Computed values

crystal & case & method & remark & Bader charge of O (one atom 2.2 Å from the defect's centre) [e] & Bader charge of O (one atom 2.3 Å from the defect's centre) [e] & Bader charge of O (one atom 2.4 Å from the defect's centre) [e] & Bader charge of Hf (one atom 2.6 Å from the defect's centre) [e] & Bader charge of Hf (one atom 2.8 Å from the defect's centre) [e] & Bader charge of O (one atom 2.8 Å from the defect's centre) [e] \\
\hline
monoclinic hafnium oxide & vacancy–Lu defect pair (V_O–Lu_Hf), q = -1, 4-fold coordinated O site, host O–Hf bond lengths 2.14–2.25 Å & r²SCAN & the vacancy's electrons may be shared out unevenly & -1.38 & -1.37 & -1.31 & 1.97 & 2.38 & -1.31 \\